At the r²SCAN+rVV10 level, a top Mg atom (originally bonded to 5 O) carrying 2 Cl and 2 THF (the surface has 2 H on its O atoms) on clean (100) surface of MgO (surface area of 1.41 nm² per cell) (remark: a state may be metastable) shows a Mg Bader charge of 1.73 e, a Σq_Bader over the ligands of -1.87 e, an outward relaxation of the Mg atom of 2.22 Å, a length of the shortest bond between Mg and a surface atom of 1.95 Å and a remaining back-bond count of the Mg atom to the surface of 1.